[DFT-PBEsol] PrTiGe (space group P4/nmm, no. 129), under biaxial strain of +0.8% in the (100) plane (remark: doubtful): magnetic moment per atom = 0.76 μB per atom
[vdW-DF-C09] In₃Al₂As₂Sb₃ (space group R3m, no. 160), under biaxial strain of -1% in the (0001) plane: calculated energy band gap = 0.00 eV